formula	space group	method	result
Ag3As2Se4	C2/c	r2SCAN	mean atoms-in-molecules (AIM) charge on Ag 0.37 e; mean atoms-in-molecules (AIM) charge on As 0.35 e; mean atoms-in-molecules (AIM) charge on Se -0.46 e
TiNb2Al2	No. 127	r2SCAN	mean atoms-in-molecules (AIM) charge on Ti 1.09 e; mean atoms-in-molecules (AIM) charge on Nb -0.04 e
(NS2)(AsF6)	C2/m	r2SCAN+rVV10	mean atoms-in-molecules (AIM) charge on As 3.26 e; mean atoms-in-molecules (AIM) charge on N -1.50 e; mean atoms-in-molecules (AIM) charge on S 1.22 e; mean atoms-in-molecules (AIM) charge on F -0.70 e
Na7In3Se8	No. 2	r2SCAN+rVV10	mean atoms-in-molecules (AIM) charge on Na 0.85 e; mean atoms-in-molecules (AIM) charge on In 1.11 e; mean atoms-in-molecules (AIM) charge on Se -1.16 e
Ca2RhTaO6	No. 14	r2SCAN	mean atoms-in-molecules (AIM) charge on Ca 1.61 e; mean atoms-in-molecules (AIM) charge on Rh 1.42 e; mean atoms-in-molecules (AIM) charge on Ta 2.95 e; mean atoms-in-molecules (AIM) charge on O -1.26 e
Zr3Cr8Al	P1	r2SCAN	mean atoms-in-molecules (AIM) charge on Zr 1.16 e; mean atoms-in-molecules (AIM) charge on Cr -0.43 e; mean atoms-in-molecules (AIM) charge on Al -0.02 e
CsPbTa6Cl18	No. 163	r2SCAN	mean atoms-in-molecules (AIM) charge on Cs 0.91 e; mean atoms-in-molecules (AIM) charge on Pb 1.37 e; mean atoms-in-molecules (AIM) charge on Ta 1.51 e; mean atoms-in-molecules (AIM) charge on Cl -0.63 e
SrAuScSe3	No. 62	r2SCAN	mean atoms-in-molecules (AIM) charge on Sr 1.52 e; mean atoms-in-molecules (AIM) charge on Au -0.18 e; mean atoms-in-molecules (AIM) charge on Sc 1.81 e; mean atoms-in-molecules (AIM) charge on Se -1.05 e
Ag12ZnAl3	P4/mmm	r2SCAN	mean atoms-in-molecules (AIM) charge on Ag -0.28 e; mean atoms-in-molecules (AIM) charge on Zn 0.32 e; mean atoms-in-molecules (AIM) charge on Al 1.01 e
Ca2Ag3Sn	No. 69	r2SCAN	mean atoms-in-molecules (AIM) charge on Ca 1.40 e; mean atoms-in-molecules (AIM) charge on Ag -0.68 e; mean atoms-in-molecules (AIM) charge on Sn -0.77 e
Nb3Mo2Pd	No. 123	r2SCAN	mean atoms-in-molecules (AIM) charge on Nb 0.75 e; mean atoms-in-molecules (AIM) charge on Mo -0.56 e; mean atoms-in-molecules (AIM) charge on Pd -1.14 e
NiCu4Au	C2/m	r2SCAN	mean atoms-in-molecules (AIM) charge on Ni 0.02 e; mean atoms-in-molecules (AIM) charge on Cu 0.14 e; mean atoms-in-molecules (AIM) charge on Au -0.57 e